Simulation summary

| Formula | Case | Theory | Remark | Isotropic ¹¹⁹Sn hyperfine coupling a [MHz] | Axial ¹¹⁹Sn hyperfine coupling b (A∥ = a + 2b) [MHz] |
|---|---|---|---|---|---|
| cassiterite (tin dioxide) | vacancy–H defect pair (Va_Sn–H_i), charge -2, spin 1/2, about C1 symmetry, nucleus: Sn with 6 O at 2.02 to 2.07 Å, 2.07 Å from the atom with the most spin | HSE06 | the isotropic part lacks core polarization | 233 | 5.48 |